{"compound": "hydroxylated monoclinic HfO2(-111), with 2.3 terminal OH, 2.3 bridging OH and 2.3 H2O per nm²", "system": "C atom (bonded to O and 2 C) of intact adsorbed hexafluoroacetylacetone (enol), coverage 0.76 per nm²", "method": "r²SCAN+rVV10", "remark": "at best metastable, as a reacted form is lower; a bond of the surface opens", "bond length C-O [Å]": 1.27, "shortest bond length C-C [Å]": 1.38, "longest bond length C-C [Å]": 1.54, "height above the adsorbate-free surface's top heavy atom [Å]": 1.2}
{"compound": "clean monoclinic ZrO2(-111) surface", "system": "C atom (bonded to O and 2 C, and to O of the surface) of intact adsorbed acetone, surface coverage 0.75 nm⁻²", "method": "r²SCAN+rVV10", "remark": "a bond of the surface opens", "bond length C-O [Å]": 1.38, "bond length C-C [Å]": 1.52, "bond length C-O (to the surface) [Å]": 1.46, "height above the adsorbate-free surface's top heavy atom [Å]": 1.2}
{"compound": "hydroxylated wurtzite ZnO(0001), with 5.6 bridging OH per nm²", "system": "C atom (in C4H9O; bonded to O and 3 C) of the adsorbed product of the step OH* + tBuOH → OtBu* + H2O, coverage 0.92 per nm²", "method": "r²SCAN+rVV10", "remark": "the slab has an unscreened polarization field; the product may have lower forms", "bond length C-O [Å]": 1.42, "bond length C-C [Å]": 1.53, "height above the adsorbate-free surface's top heavy atom [Å]": 1.5}